Computed values

ordered Cd<sub>0.5</sub>Zn<sub>0.5</sub>Te (Pmm2), (001) biaxial strain, ε = +2% by HSE06 => wavenumber of the lowest-lying optical phonon at the Brillouin zone centre (negative if imaginary) 30.40 1/cm
Ru<sub>3</sub>W (Cmmm), in the unit cell of WMo<sub>3</sub> by HSE06 => wavenumber of the lowest-lying optical phonon at the Brillouin zone centre (negative if imaginary) -228.4 1/cm
Ni2In (Fd-3m), on the lattice of Cu2In by r²SCAN => wavenumber of the lowest-lying optical phonon at the Brillouin zone centre (negative if imaginary) 73.36 1/cm
Rb<sub>3</sub>KCl<sub>4</sub>F<sub>4</sub> (Amm2), +3.6% shear deformation between [001] and [100] by HSE06 => wavenumber of the lowest-lying optical phonon at the Brillouin zone centre (negative if imaginary) 48.44 1/cm
Mg4Cd2TeSe5 (P1) by r²SCAN => wavenumber of the lowest-lying optical phonon at the Brillouin zone centre (negative if imaginary) 42.45 1/cm, average ε<sub>∞</sub> 4.997, long-wavelength refractive index n<sub>∞</sub> averaged over polarisation directions 2.235
Au2Ga2Se3S (Pm) by r²SCAN+D3(BJ) => wavenumber of the lowest-lying optical phonon at the Brillouin zone centre (negative if imaginary) 43.93 1/cm
SrIrGe2 (R-3m), +1.5% biaxial strain in the (0001) plane by HSE12s => wavenumber of the lowest-lying optical phonon at the Brillouin zone centre (negative if imaginary) 33.08 1/cm
Ga<sub>4</sub>Mo<sub>2</sub>Ti<sub>5</sub>Hf (C2/m), (001) biaxial strain, ε = +2.4% by r²SCAN => wavenumber of the lowest-lying optical phonon at the Brillouin zone centre (negative if imaginary) 81.22 1/cm
Ag<sub>2</sub>CuZr (I-4m2) by PET-OMAD-S (machine-learned potential) => wavenumber of the lowest-lying optical phonon at the Brillouin zone centre (negative if imaginary) 120.8 1/cm
SnCdSe<sub>2</sub> (P4/mmm), in the unit cell of PbSnSe<sub>2</sub> by HSE06 => wavenumber of the lowest-lying optical phonon at the Brillouin zone centre (negative if imaginary) -78.15 1/cm
Sn<sub>2</sub>Be<sub>2</sub>P<sub>3</sub>As (C2), (001) biaxial strain, ε = +2.4% by r²SCAN => wavenumber of the lowest-lying optical phonon at the Brillouin zone centre (negative if imaginary) 100.3 1/cm
PbCa<sub>4</sub>Te<sub>5</sub> (I4/mmm) by PET-OMAD-S (machine-learned potential) => wavenumber of the lowest-lying optical phonon at the Brillouin zone centre (negative if imaginary) 26.21 1/cm
AlWB<sub>4</sub> (P6/mmm) by MACE-MPA-0 (machine-learned potential) => wavenumber of the lowest-lying optical phonon at the Brillouin zone centre (negative if imaginary) 108.6 1/cm
Al<sub>3</sub>Ga<sub>3</sub>TeSe<sub>2</sub>S<sub>3</sub> (P31m), (0001) biaxial strain, ε = +1% by PET-OMat-S+D3(BJ) (machine-learned potential) => wavenumber of the lowest-lying optical phonon at the Brillouin zone centre (negative if imaginary) 63.08 1/cm
ordered Si<sub>0.5</sub>Sn<sub>0.5</sub> (Cm) by PBEsol => wavenumber of the lowest-lying optical phonon at the Brillouin zone centre (negative if imaginary) 40.21 1/cm
ferroelectric LiNbO3 (R3c), +1.2% uniaxial strain along [0001] by PBEsol => wavenumber of the lowest-lying optical phonon at the Brillouin zone centre (negative if imaginary) 148.6 1/cm, average κ<sub>L</sub> at 300 K 3.973 W/(m·K), 300 K lattice thermal conductivity (LTC) transverse to the c axis 3.524 W/(m·K), phonon thermal conductivity along the c-axis at 300 K 4.870 W/(m·K), Tr(κ<sub>L</sub>)/3 at 300 K with zero isotopic mass variance 3.979 W/(m·K) [experiment: unstrained LiNbO3 (R3c): thermal conductivity = 0.042 W/(cm K) (300 K), thermal conductivity = 4.5 W/(m K) (single crystal, in the basal plane, 300 K), thermal conductivity = 4.4 W/(m K) (single crystal, along c, 300 K)]